tetragonal Zn2AuRh(111) surface (No. 123) was studied in the study of adsorption in HSE06+D4 (starting from r²SCAN's structures), where its ΔE_C* (HSE06+D4) equals 3.98 eV, its HSE06-D4 adsorption energy of CH3 equals 0.55 eV and its E_ads(C) − E_ads(CH3) (HSE06+D4) equals 3.43 eV.